Crystal & Space group & Method & Result & experiment \\
\hline
rutile GeO2 & P4_2/mnm, #136 & r2SCAN+rVV10 & compression modulus 259 GPa & bulk modulus = 259 GPa (tetragonal) \\
K16PdTi15S40 & P1 & r2SCANh & E_form -1.5 eV atom⁻¹ & - \\
Hg5Cd5Te2S8 & C2 & r2SCAN+rVV10 & compression modulus 57 GPa & - \\
Cu6Ga6Te5Se7(1-24) surface & P1, #1 & r2SCAN+rVV10 & surface energy per unit area 0.6 J/m^2 & - \\